Simulation summary

When Rb2Np2PuSe6 (C2/m) is calculated with r²SCAN+rVV10, the electrons per atom (filled shells, Rb 4p) is 6.0, the band centre from the Fermi level (filled shells, Rb 4p) is -11.36 eV, the electrons per atom (filled shells, Np 6d) is 2.0, the electrons per atom (filled shells, Np 5f) is 4.1, the band centre from the Fermi level (filled shells, Np 5f) is -0.78 eV and the electrons per atom (filled shells, Pu 6d) is 2.2. We ran r²SCAN+rVV10 shifted to the HSE06 gap on C14H10O2N2Cl2 (P-1) and found that its refractive index at 589 nm (at 18° from b) is 1.55, its refractive index at 589 nm (at 21° from a) is 2.03 and its refractive index at 589 nm (at 24° from c) is 2.84. We ran r²SCAN+U on CuTi3V2(PO4)6 (P1) and found that its elastic constant (C24) is -18.3 GPa, its elastic constant (C25) is 3.3 GPa, its elastic constant (C26) is -12.0 GPa, its elastic constant (C34) is 2.9 GPa, its elastic constant (C35) is -12.2 GPa and its elastic constant (C36) is -2.3 GPa. We ran HSE06 hybrid DFT on Fe(OH)Cl (P21/c) and found that its sizes of the largest moments within atomic spheres (Fe) is 3.42 μB.